First-principles data

Compound; Symmetry; Case; expt.; Method; Remark; Result
orthorhombic Cu3PSe2S2; Pmn21, #31; S(i) defect, at the allowed chemical potentials that minimize its formation energy; -; r2SCAN with HSE06 band edges; further charges may be stable; formation energy with Fermi level in mid gap 1.91 eV
rhombohedral Re6Se7I4; R3c, #161; O(I) defect, Wyckoff position 6a at (0, 0, 0.14), chemical potentials set by the host's decomposition phases; -; r2SCAN+rVV10 with HSE06 band edges; -; "formation energy with Fermi level at valence band top (charge +1) 1.69 eV; formation energy with Fermi level at valence band top (charge 0) 1.35 eV; formation energy with Fermi level at valence band top (charge -1) 1.93 eV"
rhombohedral Na4CdP2; R-3m, #166; (0001) slab, terminated by Na over P; -; r2SCAN+rVV10; -; surface energy 0.31 J/m²
alpha-aluminum arsenate; -; (10-11) slab, terminated by a half layer of Al over AlO, from the bulk band edges; -; DFT-HSE06; -; electron affinity 3.98 eV
Sc3RuZn2; P4/mmm; (100) surface, ending in half a plane of Sc over RuZn2; -; DFT-r2SCAN; -; outer atoms move out from slab middle (Sc) -0.16 Å
BN0.923P0.077; F-43m, #216; substitutionally disordered alloy; -; DFT-r2SCAN; -; volume 6.3 Å³ per atom
hexagonal MgRh6As4; P-6m2, #187; (10-10) slab, terminated by a half layer of Mg over 2 Rh; -; DFT-r2SCAN; -; work function 4.18 eV
monoclinic SrCuInS3; P21/m, #11; vanadium atom occupying a Cu lattice site; -; r2SCAN with HSE06 band edges; -; "transition level above valence band (+2/+1) 0.92 eV; transition level below conduction band (+2/+1) 0.75 eV; transition level above valence band (+1/0) 1.26 eV; transition level below conduction band (+1/0) 0.40 eV; transition level above valence band (0/-1) 1.46 eV; transition level below conduction band (0/-1) 0.21 eV"
LiTa3O8; C2/c; (110) surface, ending in O over O; -; DFT-r2SCAN; -; "filled surface states above valence top 0.38 eV; tensile surface stress averaged over directions 0.5 N/m"
tetragonal BeCN2; I-42d, #122; S(N) defect; -; r2SCAN with HSE06 band edges; -; "unpaired electrons (charge +1) 0.00; unpaired electrons (charge -1) 0.00; unpaired electrons (charge -2) 1; unpaired electrons (charge -3) 0.00"
tetragonal Ag2HgSnS4; I-42m, #121; (001) slab, terminated by a half layer of Ag over 2 S; -; r2SCAN+rVV10; -; outer atoms move out from slab middle (Ag) -1.21 Å
baddeleyite (zirconia); -; Y(Zr)–Al(Zr) complex; -; DFT-r2SCAN; the host may rearrange around Al_Zr–Y_Zr(0); metastable transition level above valence band (0/-1) 0.81 eV
monoclinic ordered Mg0.5Cd0.5Te0.25Se0.75; C2, #5; Li(Mg) defect; -; DD-RSH-CAM; further charges may be stable; "transition level above valence band (+1/0) 0.20 eV; transition level below conduction band (+1/0) 2.82 eV; transition level above valence band (0/-1) 0.73 eV; transition level below conduction band (0/-1) 2.28 eV"
monoclinic C6H12N2NiO6; P21, #4; (001) slab, terminated by H over OH2 (out of CONH3), C (out of CH), COH, H (out of CH), CNH (out of CONH3) and O, from the bulk band edges; -; r2SCAN+U+rVV10; -; ionization potential 4.97 eV
tetragonal Ga2SiS; I-42d, #122; v(Si) defect, at the allowed chemical potentials that minimize its formation energy; -; r2SCAN with HSE06 band edges; further charges may be stable; formation energy with Fermi level at valence band top (charge -2) 3.79 eV
2H-MoSeS; P63mc; Mo vacancy; -; r2SCAN+rVV10 with HSE06 band edges; -; "unpaired electrons (charge 0) 2; unpaired electrons (charge -1) 3; unpaired electrons (charge -2) 2; unpaired electrons (charge -3) 3"
tetragonal UNi2B2C; I4/mmm, #139; (112) slab, terminated by B over UNi2C; -; DFT-r2SCAN; -; tensile surface stress averaged over directions 1.8 N/m
orthorhombic tin monosulfide; Cmcm, #63; (021) slab, terminated by Sn over S, from the bulk band edges; SnS (Pnma): electron affinity = 3.65 eV (single crystal, 300 K, XPS and IPES); DFT-HSE06; -; electron affinity 3.70 eV
hexagonal Li2CuAs; P63/mmc, #194; (10-10) slab, terminated by a half layer of Cu over Li2As; -; DFT-r2SCAN; -; work function 3.20 eV
B32 NaIn; -; (100) slab, terminated by NaIn over NaIn; -; DFT-r2SCAN; -; "outer atoms move out from slab middle (Na) 0.59 Å; outer atoms move out from slab middle (In) 0.02 Å"
half-Heusler ScNiSb; -; As(Sb) defect, at the allowed chemical potentials that minimize its formation energy; -; r2SCAN with HSE06 band edges; -; formation energy with Fermi level in mid gap 0.22 eV
YAG (YAG); -; Cl(O) defect, at the allowed chemical potentials that minimize its formation energy; -; r2SCAN with HSE06 band edges; further charges may be stable; "formation energy with Fermi level at valence band top (charge +1) -1.75 eV; formation energy with Fermi level at valence band top (charge -1) 10.35 eV"
orthorhombic Ba2AlSbSe5; Cmc21, #36; v(Al) defect; -; r2SCAN+rVV10 with HSE06 band edges; further charges may be stable; "zero phonon line (electron capture at charge -2) 1.23 eV; relaxation energy (electron capture at charge -2) 0.47 eV; mean phonon energy (electron capture at charge -2) 15 meV; lower bound on the Huang Rhys factor (electron capture at charge -2) 31.6; classical barrier to nonradiative capture (electron capture at charge -2) 0.31 eV; emission peak if radiative (electron capture at charge -2) 0.76 eV"
Ti5Si2P2; Cmce; (110) surface, ending in half a plane of Ti over Ti and Si; -; DFT-r2SCAN; -; surface energy 2.26 J/m²